First-principles data

Within hybrid DFT (HSE06), V_Cu[0] (site 1 of 2) in InCu3O2 (Ibam) (36-atom host supercell) is found to have an electronic DOS in a window of about ±0.4 eV centered on the Fermi energy of 0.097 states/eV per atom.